First-principles data

| Compound | Case | Functional | Remark | Isotropic ⁶⁹Ga hyperfine coupling [MHz] | Principal ⁶⁹Ga hyperfine value (smallest in size) [MHz] | Principal ⁶⁹Ga hyperfine value (middle in size) [MHz] | Principal ⁶⁹Ga hyperfine value (largest in size) [MHz] |
|---|---|---|---|---|---|---|---|
| low-density amorphous structure of InGaZnO4 at 5.24 grams per cubic centimetre | Ga atom (neighbours O at 1.81, 1.84 and 1.92 Å; nearest metal In at 2.99 Å; 1.82 Å from the defect) with the most spin in its sphere at an O vacancy (charge +1; the missing O was bonded to 2 Ga and 1 Zn; nearest metals Ga at 1.8 Å, Ga at 1.8 Å, Zn at 2.2 Å, Ga at 3.2 Å and In at 3.4 Å) | DFT (r2SCAN) | not checked against measurements; a learned potential made the glass; this method's Ga and In couplings were 30 to 70% too small in two measured radicals; the isotropic part lacks core polarization; this form is never the stable one in HSE06 | 1230 | 1175 | 1181 | 1336 |
| glassy Ga2O3 | Ga atom (neighbours O at 1.85, 1.87, 1.93 and 1.95 Å; H at 1.77 Å; nearest metal Ga at 3.02 Å; 1.77 Å from the defect) at interstitial H (charge 0; as H on metal; nearest metals Ga at 1.8 Å, Ga at 1.9 Å, Ga at 2.4 Å, Ga at 2.9 Å and Ga at 3.0 Å) | DFT (r2SCAN) | a learned potential made the glass; the structure isn't a minimum in HSE06; this method's Ga and In couplings were 30 to 70% too small in two measured radicals; the isotropic part lacks core polarization; this form is never the stable one in HSE06 | 147 | 116 | 120 | 205 |